DFT results

formula & symmetry & system & functional & remark & result \\
\hline
AgScSeS & R3m & - & r2SCAN meta-GGA & - & strongest Raman line 50 cm-1; strongest Raman line percent of area 49; strongest Raman line efficiency 3000 ×10⁻⁹ per cm per sr; total Raman efficiency 6100 ×10⁻⁹ per cm per sr; mean electronic permittivity 8.02 \\
Zn2GaCr3Se8 & R-3m & at a temperature of 600 K & r2SCAN meta-GGA & - & median free path (heat carriers) 56 nm; median speed (heat carriers) 2.6 km/s; median lifetime (heat carriers) 18 ps \\
Sr3Ga3SbSi2O14 & P321 & at a temperature of 600 K & r2SCAN meta-GGA & - & lattice thermal conductivity within one 100 nm grain (a) 1.1 W/(m K); lattice thermal conductivity within one 100 nm grain (b) 1.1 W/(m K); lattice thermal conductivity within one 100 nm grain (c) 1.5 W/(m K) \\
Lu(OH)2Cl & P21/m & at 300 K & r2SCAN+rVV10 & - & median speed (heat carriers along the worst direction) 1.8 km/s; median lifetime (heat carriers along the worst direction) 25 ps \\
CaCoSi2O6 & C2/c & at 600 K & r2SCAN+U & - & lattice thermal conductivity (a) 3.3 W/(m K); lattice thermal conductivity (b) 2.9 W/(m K); lattice thermal conductivity (c) 5.2 W/(m K) \\
Ba2Si & Pnma & at a temperature of 300 K & r2SCAN meta-GGA & - & median free path (heat carriers) 12 nm; median speed (heat carriers) 1.4 km/s; median lifetime (heat carriers) 9.1 ps \\
Cu2CdSiSe2S2 & C2 & - & r2SCAN + SOC & The undoped crystal's own electrons and holes change the coefficient by 10 μV/K or more up to 10¹⁸ per cm³ at 900 K, and the second set's often at heavier doping and lower temperature too. Those values hang on the gap, and on giving electrons and holes the same relaxation time. r2SCAN usually makes a gap too narrow. HSE06 gives these bands a gap of 1.85 eV & undoped Seebeck coefficient (600 K) -632 μV/K; undoped Seebeck coefficient (900 K) -419 μV/K \\
LiErW2O8 & P2/c & at 300 K & r2SCAN meta-GGA & - & frequency below which heat is carried (50%) 62 cm-1; frequency below which heat is carried (90%) 392 cm-1 \\
Ag3AsSe3 & R3c & - & r2SCAN meta-GGA & signs depend on the cell's orientation & second-harmonic coefficient (d22) -32.6 pm/V; second-harmonic coefficient (d31) -21.5 pm/V; second-harmonic coefficient (d33) 18.9 pm/V \\
tetragonal LaOF & P4/nmm & at 300 K & r2SCAN meta-GGA & - & lattice thermal conductivity (a) 8.3 W/(m K); lattice thermal conductivity (b) 8.3 W/(m K); lattice thermal conductivity (c) 4.7 W/(m K) \\
Ag4Zn5 & I4/mmm & - & r2SCAN meta-GGA & - & electron phonon coupling lambda 0.40; three lowest branches share of lambda 29 %; superconducting temperature 0.19 K; superconducting temperature anisotropic 0.22 K; superconducting temperature by McMillan's formula 0.23 K; superconducting temperature by Allen and Dynes formula 0.23 K \\
2H-NbTe2 & - & - & r2SCAN+rVV10 & - & states at Fermi level with spin-orbit coupling 0.56 per eV per atom \\
K4CdP2 & R-3m & - & r2SCAN+rVV10 & - & rms displacement along one axis at 298 K (K) 0.176 Å; rms displacement along one axis at 298 K (Cd) 0.145 Å; rms displacement along one axis at 298 K (P) 0.145 Å \\
Co2(AsO4)Cl & P2_1/m & - & r2SCAN+U & without LO-TO splitting & highest zone-center phonon 933 cm-1 \\
NdAsO4 & I41/a & holes & r2SCAN + SOC & The holes are so heavy that they may hop rather than move in bands, which the calculation assumes & Seebeck coefficient at 600 K (doping 1e+18 per cm³) 855 μV/K; Seebeck coefficient at 600 K (doping 1e+19 per cm³) 656 μV/K; Seebeck coefficient at 600 K (doping 1e+20 per cm³) 458 μV/K; Seebeck coefficient at 600 K (doping 1e+21 per cm³) 263 μV/K \\
AsSeS & P2_1 & - & HSE06 + SOC & - & undoped Seebeck coefficient (best conducting, 900 K) 344 μV/K; undoped Seebeck coefficient (second, 900 K) -437 μV/K; undoped Seebeck coefficient (third, 900 K) -514 μV/K \\
Ca3Si9B36C & R3m & at a temperature of 300 K & r2SCAN meta-GGA & - & frequency below which heat is carried in 100 nm grains (50%) 144 cm-1; frequency below which heat is carried in 100 nm grains (90%) 318 cm-1 \\
RhSi3P3 & P21 & - & r2SCAN meta-GGA & - & elastic constant (C44) 78.3 GPa; elastic constant (C55) 97.3 GPa; elastic constant (C66) 63.7 GPa; elastic constant (C15) -2.3 GPa; elastic constant (C25) -2.6 GPa; elastic constant (C35) -1.0 GPa \\
Sb2Te2S & R-3m & electrons & r2SCAN + SOC & The undoped crystal's own electrons and holes change the coefficient by 10 μV/K or more up to 10¹⁸ per cm³ at 300 K, up to 10¹⁹ at 600 K and up to 10¹⁹ at 900 K, and the second set's often at heavier doping and lower temperature too. Those values hang on the gap, and on giving electrons and holes the same relaxation time. r2SCAN usually makes a gap too narrow. HSE06 gives these bands a gap of 0.15 eV & Seebeck coefficient at 600 K (doping 1e+18 per cm³) -93 μV/K; Seebeck coefficient at 600 K (doping 1e+19 per cm³) -177 μV/K; Seebeck coefficient at 600 K (doping 1e+20 per cm³) -103 μV/K \\
Ca4HoO(BO3)3 & Cm & - & r2SCAN meta-GGA & signs depend on the cell's orientation & ions' part of the Pockels coefficient (r62) -0.67 pm/V; ions' part of the Pockels coefficient (r33) 0.75 pm/V; ions' part of the Pockels coefficient (r21) -0.25 pm/V; ions' part of the Pockels coefficient (r42) -0.49 pm/V; ions' part of the Pockels coefficient (r31) 0.57 pm/V; ions' part of the Pockels coefficient (r11) 0.64 pm/V \\
Ba2Ni7F18 & P-1 & at a temperature of 300 K & r2SCAN+U & - & frequency below which heat is carried in 100 nm grains (50%) 56 cm-1; frequency below which heat is carried in 100 nm grains (90%) 202 cm-1 \\
HgCdS2 & Pna2_1 & at a temperature of 300 K & r2SCAN+rVV10 & - & median free path (heat carriers) 6.0 nm; median speed (heat carriers) 1.4 km/s; median lifetime (heat carriers) 4.6 ps \\
CuHg2BS4 & I-4 & - & HSE06 + SOC & - & undoped Seebeck coefficient with scattering by density of states (900 K) -682 μV/K \\
Cu2GaBS4 & I-4 & - & r2SCAN meta-GGA & - & largest Pockels coefficient 2.15 pm/V; largest n3r 44.2 pm/V; largest n3r over the permittivity along the field 4.66 pm/V \\